With PET-OMat-S (machine-learned potential), we obtain for VNb3Ta4 (space group #123) (remark: without LO-TO splitting) a highest optical phonon frequency at Γ of 204 cm-1.